DFT results

With DFT (PBEsol), we obtain for polar Pca2₁ HfO2 containing Ca on 6.25% of cation sites together with compensating O-site vacancies on 3.12% of O sites ((001) thin film under +2% epitaxial strain, equal biaxial, one Hf30Ca2O62 SQS supercell, single-domain, Cartesian 1 along the longest lattice vector of the polar cell, 3 along +P with fluorite as the zero of polarization) (remark: not checked against measurements) a piezoelectric modulus e33 of -1.75 C/m², a piezoelectric modulus e31 of -2.53 C/m², a piezoelectric modulus e32 of -1.77 C/m², a piezoelectric modulus e15 of -0.56 C/m² and a piezoelectric modulus e24 of 0.35 C/m². With r²SCAN-D4//PBE0-D3(BJ), we obtain for the gas-phase reaction OsO2 → OsO + O (remark: not checked against measurements; spin-orbit coupling is treated only roughly; a ground state's spin is unsure) a bond dissociation energy at 298 K (as an enthalpy) of 643.2 kJ/mol. Calculations on the reaction AsH3 → AsH2* + H* on non-crystalline Al2O3 with 7.2 surface OH groups per square nanometer (10 Pa gas pressure, 1.11 nm² cell) with transition-state theory on rev-vdW-DF2//r²SCAN+rVV10 (remark: this method missed its lab check on sticking probabilities; one patch of a glass that a learned potential made; the product can fall back, so it assumes a further step that takes 1 s; the slab has a lower form; with estimated vibrations) yield a log10 of the site-normalised net rate (s⁻¹) at 150 °C, parallel reactions not considered of -28.0, a log10 of the site-normalised net rate (s⁻¹) at 250 °C, parallel reactions not considered of -24.8, a log10 of the site-normalised net rate (s⁻¹) at 350 °C, parallel reactions not considered of -22.6 and a log10 of the site-normalised net rate (s⁻¹) at 450 °C, parallel reactions not considered of -21.0. With rev-vdW-DF2, we obtain for Ru(0001) slab with an AlF adsorbate layer (supercell area of 1.02 nm²) (remark: lies above a mixture of thinner and denser layers in rev-vdW-DF2) a work function at an adsorbate density of 3.9 nm⁻² of 4.79 eV, a mean Bader charge per adsorbate at 3.9 per nm² of 1.01 e, a work function at an adsorbate density of 5.9 nm⁻² of 5.45 eV, a mean Bader charge per adsorbate at 5.9 per nm² of 0.98 e, a work function at an adsorbate density of 9.8 nm⁻² of 4.65 eV and a mean Bader charge per adsorbate at 9.8 per nm² of 0.94 e. With ωB97M-V//ωB97X-D3(BJ), we obtain for the gas-phase ion-pair formation e⁻ + Hf(CH2Ph)Cl3 → Hf(CH2Ph)Cl2⁺ (rearranged) + Cl⁻ + e⁻ (remark: not checked against measurements) a thermodynamic threshold energy at 0 K of 7.14 eV. Calculations on AlMeCl2 adsorbed on hydroxylated anatase TiO2(001), with 4.7 terminal OH per nm² (undissociated, 0.78 molecules/nm²) with r²SCAN+rVV10 (remark: the real surface's reconstruction is left out) yield a shortest bond from adsorbate Al to surface O of 1.84 angstrom, a d_min(H···Cl) for O-H···Cl hydrogen bonds donated by the surface of 2.22 angstrom, a maximum adsorption-induced Al–Cl bond length change of 0.075 angstrom, a maximum adsorption-induced Al–C bond length change of 0.023 angstrom and a maximum adsorption-induced C–H bond length change of 0.007 angstrom. Calculations on an N dangling bond (backed by two Si) near the interface of Si2N2O on Si(001) (at a depth of 4.6 Å in amorphous Si2N2O from interface 1) with HISS (remark: one site in one model; shallow levels aren't counted) yield a stable charge q for EV ≤ EF ≤ EC of Si of -1 e. With HSE06 hybrid DFT, we obtain for a tin monovacancy in cassiterite (stannic oxide) (charge -1, spin 1/2, about C1 symmetry, nucleus: O with 3 Sn at 2.05 to 2.09 Å, 2.57 Å from the atom with the most spin) (remark: the state is in doubt) an isotropic ¹⁷O HFCC of -10.7 MHz, a ¹⁷O anisotropic HFCC A_aniso (A∥ = A_iso + 2A_aniso) of -6.05 MHz, a quadrupolar coupling constant χ of oxygen-17 of 6.64 MHz, an EFG asymmetry parameter η of 0.25, a local spin population from Voronoi analysis of 0.031 electrons and a s contribution to the site's PAW-sphere spin magnetisation of 0.001 electrons. With a mean-field microkinetic model on optB88-vdW//rev-vdW-DF2 (worse than guessing on published processes), we obtain for thermally activated (plasma-free) ALD of TaSi2 on TaSi2(10-12) with Si termination, exposures in the order TaI5, SiCl4, H2 (doses: 10 Pa for 2 s then 100 Pa for 10 s then 100 Pa for 10 s, with 5 s purges) (remark: this model missed its lab check; growth from the precursor alone may be false; no growth of TaSi2; that may be false, as this functional puts deposition too far uphill) a net Si gain per ALD cycle at a substrate temperature of 100 °C of 0.00 atoms/nm² and a net Ta gain per ALD cycle at a substrate temperature of 100 °C of 0.00 atoms/nm². Calculations on a chromium-on-hafnium substitution in HfZrO4 (HZO) in Pc (alloy with ordered site occupancies, energetically preferred defect structure taken separately for each charge) with HSE06 hybrid DFT (remark: the supercell may bias an open shell's anisotropy; not checked against measurements) yield a thermodynamic transition level ε(-1/-2) relative to the valence band maximum at a hydrostatic volumetric strain of -1.5% of 4.306 eV, a thermodynamic transition level ε(-1/-2) relative to the valence band maximum at a hydrostatic volumetric strain of +1.5% of 4.142 eV, a thermodynamic transition level ε(-1/-2) relative to the valence band maximum under -2% biaxial strain in the (001) plane of 4.298 eV, a thermodynamic transition level ε(-1/-2) relative to the valence band maximum under +2% biaxial strain in the (001) plane of 4.172 eV, a (-1/-2) charge transition level above the VBM at -1% strain under uniaxial stress along [100] of 4.207 eV and a (-1/-2) charge transition level above the VBM at +1% strain under uniaxial stress along [100] of 4.237 eV. With HSE06 on r²SCAN geometries, we obtain for an In atom (bonded to 5 O; 3.52 Å from the defect) at an O vacancy (charge 0; the missing O was bonded to 1 In and 3 Zn; nearest metals In at 1.5 Å, Zn at 1.5 Å, Zn at 2.4 Å, Zn at 2.9 Å and In at 3.5 Å) in amorphous In-Ga-Zn oxide (In:Ga:Zn = 5:1:6) (remark: such values missed their lab check, which had only other elements; a learned potential made the glass; it may ionize in a larger cell) a ¹¹⁵In quadrupolar coupling constant C_Q of -156 MHz. With r²SCAN molecular dynamics, we obtain for the C recoil in SiC (silicon carbide) in F-43m (184-atom simulation box at 0 K, one trajectory at recoil energy 24.8 eV, 4 bonded Si neighbours, knock-on direction tilted approx. 3° from [110] and 33° from the direction towards one of them, C atom 3.1 Å forward along the recoil axis and 0.2 Å off it) a potential energy increase ΔU with respect to the ideal lattice after 23.71 fs of 17.56 eV, a potential energy increase ΔU with respect to the ideal lattice after 35.97 fs of 19.23 eV, a potential energy increase ΔU with respect to the ideal lattice after 54.97 fs of 19.97 eV, a potential energy increase ΔU with respect to the ideal lattice after 81.02 fs of 17.83 eV, a potential energy increase ΔU with respect to the ideal lattice after 121.04 fs of 16.73 eV and a potential energy increase ΔU with respect to the ideal lattice after 181.61 fs of 15.22 eV. With PBEsol on r²SCAN geometries, we obtain for substitutional Sn on the Ti site in amorphous Ti42C17N41 (averaged over sites) (remark: not checked against measurements; a learned potential made the glass; some hops differ from the host atom's; sites were chosen for an easy hop of the host's atom) a vacancy binding energy, Eb, with a neighbouring Ti vacancy (positive if attractive) of 0.71 eV. Calculations on the 8-formula-unit SrTiO3 perovskite supercell with 1 La substituted for Sr and 1 Sc for Ti (one quasi-random cell, stress-free, space group R3, pseudocubic axes a ≤ b ≤ c) with DFT (PBEsol) (remark: the same calculation in PBEsol on the r2SCAN+rVV10 structure missed its lab check) yield an optical dielectric constant along the a axis of 5.84, an electronic dielectric constant ε∞ along b of 5.84 and a high-frequency dielectric constant along c of 5.84. With r2SCAN meta-GGA, we obtain for an O atom (bonded to 3 Ga; 3.57 Å from the defect) at an O vacancy holding one H (charge -1; as H on metal; the missing O was bonded to 3 Ga; nearest metals Ga at 1.1 Å, Ga at 1.6 Å, Ga at 2.5 Å, Ga at 3.1 Å and Ga at 3.4 Å) in amorphous form of Ga2O3 (remark: such values missed their lab check; a learned potential made the glass; metals trap two of the electrons, and in HSE06 such forms are almost never as stable as charge +1) a C_Q(¹⁷O) of 6.10 MHz and an EFG asymmetry parameter η of 0.19. Calculations on an O atom (bonded to 4 Zn; 3.14 Å from the defect) at interstitial H (charge -1; as a hydroxyl; nearest metals Zn at 2.5 Å, Zn at 2.6 Å, In at 2.7 Å, In at 2.8 Å and Zn at 2.9 Å) in amorphous In-Ga-Zn oxide (In:Ga:Zn = 1:1:4) with HSE06 on r²SCAN geometries (remark: such values missed their lab check; a learned potential made the glass; it may ionize in a larger cell; metals trap two of the electrons, and in HSE06 such forms are almost never as stable as charge +1; the sign means little, as η is near 1) yield a C_Q(¹⁷O) of -1.94 MHz.